According to rVV10, a vanadium-for-niobium substitution in ZrNbTe4 in P-3m1, No. 164 (on 1 of 4 sublattice sites) has a density of states within about 0.4 eV of the Fermi level of 0.527 states/eV per atom, a spin polarisation near the Fermi level of 9.49 %, a net spin moment of the cell of 2.602 μB and a largest spin moment on one atom of 1.863 μB.
At the HSE06 level, V3Ag2SbS6 in P-62m shows a density of states within about 0.4 eV of the Fermi level of 0.459 states/eV per atom.
At the LDA level, neutral Vac_Ge (site 4 of 8) in SnGe2 in Pmm2, No. 25 (24-atom simulation cell) shows a density of states within about 0.4 eV of the Fermi level of 0.246 states/eV per atom.
At the WC level, Zr4NbN5 in R-3m, No. 166 shows a density of states within about 0.4 eV of the Fermi level of 0.339 states/eV per atom.
At the HSE06 level, neutral Vac_Ag in PtAu4Ag in Cmc2_1, No. 36 (36-atom simulation cell) shows a density of states within about 0.4 eV of the Fermi level of 0.282 states/eV per atom.
At the GGA-PBEsol level, Pt_Co in Fe3CoP4 in Pm, No. 6 (on 1 of 4 sublattice sites) shows a density of states within about 0.4 eV of the Fermi level of 0.540 states/eV per atom.
At the HISS level, neutral As_P (site 6 of 6) in ordered Ta0.25Nb0.75As0.25P0.75 in Cm, No. 8 (32-atom simulation cell) shows a density of states within about 0.4 eV of the Fermi level of 0.128 states/eV per atom.
At the optB88-vdW level, neutral Cu_i in FeB-type YCu in Pnma, No. 62 (32-atom simulation cell) shows a density of states within about 0.4 eV of the Fermi level of 0.786 states/eV per atom.